PBEsol run on ordered Sn0.5Ge0.5O2, 2D form, uniaxially strained by -1.6% along a shortest lattice vector finished: electron affinity = 5.4 eV
r2SCAN run on Li4Ni3AlO8 (space group R-3m, #166) finished: largest spin moment on one atom = 1.000 μB
PBE+D3(BJ) run on CdSnS3 (space group R3m, #160), under uniaxial strain of +1.5% in the [1-100] direction finished: density of states within about 0.2 eV of the Fermi level = 0.227 states/eV per atom, energy relative to the unstrained cell = 0.582 meV/atom, uniaxial stress, positive in tension = 0.686 GPa
GFN1-xTB (tight binding) run on 4H-SiC, initial space group P63mc, form 1 finished: energy relative to the P3m1 structure = -488.8 meV/atom